Computed values

Crystal  System  Functional  Remark  Core-level Si 2p3/2 binding energy (from the vacuum level of the adsorbate-free surface, calibrated to one measured line) [eV]  Core-level Si 2p3/2 binding-energy shift (relative to the substrate's own line) [eV]
Si(100)-(2×1), with one H on each dimer atom  surface Si atom (bonded to H and 2 Si, and to Cl of the adsorbate; 0.1 Å above the adsorbate-free surface's top heavy atom) beside reacted PCl3 (split into Cl2P (on Si) and Cl (on Si)), coverage 0.85 per nm²  PBEsol ΔSCF on r2SCAN+rVV10 geometries  its lab check passed, but had no case like this; other products may be lower  105.03  1.04